alpha-alumina (No. 167), palladium substitutional on aluminum, charge -2, spin 1/2, about C1 symmetry, nucleus: O with 3 Al at 1.75 to 1.87 Å and 1 Pd at 2.13 Å, 2.13 Å from the atom with the most spin
functional: hybrid DFT (HSE06)
isotropic ¹⁷O hyperfine coupling a: -7.57 MHz
axial ¹⁷O hyperfine coupling b (A∥ = a + 2b): -3.30 MHz
quadrupole coupling eQVzz/h of ¹⁷O: 2.21 MHz
field-gradient asymmetry η: 0.80
net spin on the atom (in its Voronoi cell): 0.015 electrons
net s spin on the atom (in its PAW sphere): 0.001 electrons